PBEsol predicts that Co1 Ni3 Si8 (space group Pmmm) has a lattice constant a of 3.793 Å, a lattice constant b of 5.341 Å, a lattice constant c of 7.583 Å, a density of 4.969 g/cm³ and a mean distance to the nearest neighbour of 2.304 Å.

PBEsol predicts that Ge2 N1 O1 P1 (space group Cc) (+2.4% biaxial strain parallel to (001)) has a lattice constant a of 9.722 Å, a lattice constant b of 6.347 Å, a lattice constant c of 5.581 Å, a density of 4.005 g/cm³, a mean distance to the nearest neighbour of 1.908 Å and a shortest distance from P to its first shell of neighbours of 2.288 Å.

PBEsol predicts that KLiNb2Se4 (space group P-3m1) (+3% uniaxial strain along [11-20]) has a lattice constant a of 3.529 Å, a lattice constant c of 14.71 Å, a density of 5.630 g/cm³, a mean distance to the nearest neighbour of 2.678 Å, a shortest distance from K to its first shell of neighbours of 3.177 Å and a longest distance from K to its first shell of neighbours of 3.628 Å.

r2SCAN gives Si4CSn3 (space group Pm) a lattice constant a of 5.649 Å, a lattice constant b of 3.869 Å, a lattice constant c of 8.039 Å, a density of 4.541 g/cm³, a mean distance to the nearest neighbour of 2.240 Å and a β of the conventional cell of 90.62 °.

PBE gives Cd1 O4 Se1 (space group Cmcm) a lattice constant a of 5.693 Å, a lattice constant b of 8.684 Å, a lattice constant c of 7.369 Å, a density of 4.656 g/cm³, a mean distance to the nearest neighbour of 1.767 Å and a shortest distance from Cd to its first shell of neighbours of 2.261 Å.

PBEsol predicts that Cd2SSe (space group P4/mmm) (-1.6% uniaxial strain along [001]) has a lattice constant a of 3.924 Å, a lattice constant c of 5.444 Å, a density of 6.654 g/cm³, a mean distance to the nearest neighbour of 2.722 Å, a shortest distance from Se to its first shell of neighbours of 2.722 Å and a longest distance from Se to its first shell of neighbours of 2.775 Å.

r2SCAN gives Ge2 Nb1 Si2 Ti3 (space group Pmmm) a lattice constant a of 3.633 Å, a lattice constant b of 4.583 Å, a lattice constant c of 7.481 Å, a density of 5.838 g/cm³, a mean distance to the nearest neighbour of 2.600 Å and a shortest distance from Ti to its first shell of neighbours of 2.584 Å.

PBE gives Li1 P2 Sn1 Tl1 (space group P-4m2) a lattice constant a of 4.260 Å, a lattice constant c of 7.569 Å, a density of 4.739 g/cm³ and a mean distance to the nearest neighbour of 2.705 Å.

PBEsol predicts that Al3 C3 La1 (space group P63/mmc) (P = 6 GPa) has a lattice constant a of 3.427 Å, a lattice constant c of 17.62 Å, a density of 4.740 g/cm³, a mean distance to the nearest neighbour of 2.105 Å, a shortest distance from C to its first shell of neighbours of 1.976 Å and a longest distance from C to its first shell of neighbours of 2.085 Å.

PBE gives Ge1 Pt4 Si3 (space group Pm) (+1.2% biaxial strain parallel to (100)) a lattice constant a of 5.644 Å, a lattice constant b of 3.703 Å, a lattice constant c of 6.104 Å, a density of 12.20 g/cm³, a mean distance to the nearest neighbour of 2.445 Å and a shortest distance from Pt to its first shell of neighbours of 2.410 Å.

r²SCAN+D3(BJ) gives Mo1 S3 Se1 W1 (space group P3m1) a lattice constant a of 3.201 Å, a lattice constant c of 12.52 Å, a density of 6.800 g/cm³ and a mean distance to the nearest neighbour of 2.425 Å.

PBEsol gives O5 Ta2 (space group Cmmm) (uniaxial [010] strain of +0.75%) a lattice constant a of 3.829 Å, a lattice constant b of 13.12 Å, a lattice constant c of 3.865 Å, a density of 7.560 g/cm³, a mean distance to the nearest neighbour of 1.938 Å and a shortest distance from Ta to its first shell of neighbours of 1.909 Å. In experiments on unstrained O5 Ta2 (rhombic), the density is 8.2 g/cm³.

PBEsol gives Sr2HfTiO6 (space group Pmm2) (+2.4% biaxial strain in the (001) plane) a lattice constant a of 4.107 Å, a lattice constant b of 8.123 Å, a lattice constant c of 3.998 Å, a density of 6.195 g/cm³, a mean distance to the nearest neighbour of 2.109 Å and a shortest distance from Ti to its first shell of neighbours of 1.846 Å.

r2SCAN predicts that Ge6 Si5 Sn1 (space group P3m1) (+1.5% biaxial strain parallel to (0001)) has a lattice constant a of 4.031 Å, a lattice constant c of 19.68 Å, a density of 4.166 g/cm³, a mean distance to the nearest neighbour of 2.433 Å, a shortest distance from Sn to its first shell of neighbours of 2.556 Å and a longest distance from Sn to its first shell of neighbours of 2.645 Å.

r2SCAN gives Ge1 Hf1 Si7 Ti7 (space group Pm) (+3% biaxial strain parallel to (001)) a lattice constant a of 6.786 Å, a lattice constant b of 3.772 Å, a lattice constant c of 9.925 Å, a density of 5.116 g/cm³, a mean distance to the nearest neighbour of 2.521 Å and a shortest distance from Ge to its first shell of neighbours of 2.509 Å.

PBEsol predicts that Pb3 Se1 Sn1 Te3 (space group P4/mmm) (uniaxial [110] strain of -0.5%) has a lattice constant a of 4.448 Å, a lattice constant c of 12.63 Å, a density of 7.988 g/cm³, a mean distance to the nearest neighbour of 3.096 Å, a shortest distance from Te to its first shell of neighbours of 3.115 Å and a longest distance from Te to its first shell of neighbours of 3.267 Å.